First-principles data

Compound	Space group	Theory	Calculated band gap [eV]
zinc aluminate (ZnAl₂O₄)	#111	QSGW	7.27